| Crystal | Space group | Theory | Result |
|---|---|---|---|
| perovskite SmTiO3 (1 0 0) surface | - | learned potential, on a structure that it relaxed and DFT didn't | nitrogen adsorption energy predicted by a machine-learning interatomic potential on a structure optimised by the potential rather than by DFT -0.88 eV |
| CoCr2O6 | P42/mnm, tetragonal | r2SCAN | maximum local magnetic moment 1.69 Bohr magnetons; μ0M 0.43 T; Fermi-level spin polarization magnitude 100 %; energy by which FM order is favored over the best competing order 94 meV per magnetic atom |
| KSrPaZrO6 | P21, monoclinic | r2SCAN | electron self-trapping energy 0.93 eV; electron polaron level depth (E_CBM − ε_pol) 1.88 eV; self-trapping energy EST of an electron polaron on a metal or metalloid atom 0.93 eV |
| Ag2MgSn2Cl8 | C2/m, monoclinic | HSE06 | valence band complexity factor Nv*K* from HSE06 3.3; mh* in the lightest direction (HSE06) 1.43 mₑ; maximum effective mass of holes over all directions with the HSE06 hybrid functional 4.34 mₑ; smallest HSE06 direct gap between the top two valence bands near the band edge 0.03 eV; assured hole Fermi surface complexity factor (HSE06) 2.5; assured HSE06 hole DOS effective mass 4.20 mₑ |